Calculated properties

When L10 PdFe (100) in P4/mmm, #123 is calculated with r2SCAN meta-GGA, the E_surf is 1.94 J/m2.

When the (103) surface plane of tetragonal erbium chromium cobalt silicide (ErCrCoSi₂) in P4/nmm, #129 is calculated with r2SCAN meta-GGA, the E_surf is 1.84 J/m2.

We ran r2SCAN+D4 on trigonal Sb₄As₂Te₃ (0001) in P3̄m1, #164 and found that its E_surf is 0.14 J/m2.

When rhombohedral Os₄Cr₃ScHg₆Ba₂O₂₄ (101̄1) in R3̄, #148 is calculated with r2SCAN+rVV10 (remark: may be polar), the E_surf is 1.23 J/m2.

We ran r2SCAN+rVV10 on monoclinic NiMnTiHfSi₂ (201) in P2₁/m, #11 and found that its E_surf is 2.67 J/m2.

When monoclinic Ba₂C₂O₆ (111) in C2/m, #12 is calculated with r2SCAN meta-GGA, the E_surf is 0.17 J/m2.

Experimentally, TiO2 (rutile, P42/mnm) has a mean surface energy of 2.2 J/m² (calorimetry). We ran r2SCAN meta-GGA on the (111) surface plane of monoclinic titanium oxide (TiO₂) in C2/c, #15 and found that its E_surf is 0.96 J/m2.

When trigonal Hf-Zr-Ta-Fe compound Hf₂ZrTaFe₈ (101̄2) in P3m1, #156 is calculated with r2SCAN meta-GGA, the E_surf is 2.71 J/m2.

We ran r2SCAN meta-GGA on the (100) surface of LiSr4CuNi2N4 in Fmmm (no spin) and found that its E_surf is 1.02 J/m2.

When orthorhombic TiAgNS (010) in Pmn2₁, #31 is calculated with r2SCAN meta-GGA, the E_surf is 0.38 J/m2.

When the (110) surface plane of orthorhombic francium platinum antimonide (Fr₂PtSb₂) in Cmcm, #63 is calculated with r2SCAN+rVV10, the E_surf is 0.25 J/m2.

When rhombohedral Fe-Co-Ni compound Fe₅Co₃Ni₂ (0001) in R3̄m, #166 is calculated with r2SCAN meta-GGA, the E_surf is 2.48 J/m2.

We ran r2SCAN+rVV10 on the (110) surface of Cs4ON10 in C2 (remark: perhaps lowered by a distortion) and found that its E_surf is 0.32 J/m2.

We ran r2SCAN meta-GGA on the (017) surface plane of orthorhombic niobium manganese boride (Nb₂MnB₄) in Immm, #71 and found that its E_surf is 2.88 J/m2.

We ran r2SCAN+rVV10 on the (012) surface of gamma-SeO2 in Pmc21 (remark: may be polar) and found that its E_surf is 0.70 J/m2.

We ran r2SCAN meta-GGA on the (100) surface of Fe4Ir in I4/m and found that its E_surf is 2.55 J/m2.

We ran r2SCAN meta-GGA on the (100) surface of Rb8Ag2WS8 in C2 and found that its E_surf is 0.35 J/m2.

When the (112̄2) surface plane of hexagonal lithium oxide (Li₂O) in P6₃/mmc, #194 is calculated with r2SCAN meta-GGA (remark: perhaps lowered by a distortion), the E_surf is 0.19 J/m2.

We ran r2SCAN meta-GGA on the (114) surface plane of tetragonal iron boride (Fe₅B₃) in I4/mcm, #140 and found that its E_surf is 2.72 J/m2.

We ran r2SCAN+rVV10 on tetragonal AgAs₂P (001) in I4̄2d, #122 (remark: may be polar) and found that its E_surf is 0.64 J/m2.

When the (201) surface of CuCoSe2 in Cm is calculated with r2SCAN meta-GGA, the E_surf is 0.45 J/m2.

We ran r2SCAN meta-GGA on MnP-type NiGe (210) (without spin polarization) and found that its E_surf is 1.44 J/m2.

We ran r2SCAN meta-GGA on the (010) surface plane of orthorhombic lanthanum thorium cobalt boride (LaThCo₄B₄) in Cmmm, #65 (without spin polarization) and found that its E_surf is 1.80 J/m2.

When monoclinic FeMnGdSrO₆ (112̄) in P2₁, #4 is calculated with r2SCAN+U (remark: may be polar), the E_surf is 1.39 J/m2.

We ran r2SCAN meta-GGA on the (001) surface plane of monoclinic zirconium platinum silicide (Zr₄PtSi₄) in C2/m, #12 and found that its E_surf is 1.91 J/m2.

We ran r2SCAN meta-GGA on the (011̄2) surface plane of rhombohedral lutetium iron chromium oxide (LuFe₂CrO₆) in R3, #146 and found that its E_surf is 1.33 J/m2.

When the (110) surface of gamma′-Fe4N in Pm-3m is calculated with r2SCAN meta-GGA, the E_surf is 2.13 J/m2.

When tetragonal Ti-W compound TiW₇ (100) in P4/mmm, #123 is calculated with r2SCAN meta-GGA, the E_surf is 3.38 J/m2.

We ran r2SCAN meta-GGA on the (110) surface plane of tetragonal barium iron cobalt arsenide (Ba₅Fe₈Co₂As₁₀) in I4/m, #87 and found that its E_surf is 1.13 J/m2.

We ran r2SCAN meta-GGA on tetragonal Co₄Mn₂SiAs (113) in P4/mmm, #123 and found that its E_surf is 2.10 J/m2.

We ran DFT (PBEsol) on the (112̄4) surface plane of trigonal magnesium vanadium molybdenum nitride (Mg₂V₃Mo₆N₁₂) in P3̄1m, #162 and found that its E_surf is 2.07 J/m2.

When the (10-14) surface of Ti2MoFe6 in R-3m is calculated with r2SCAN meta-GGA, the E_surf is 2.62 J/m2.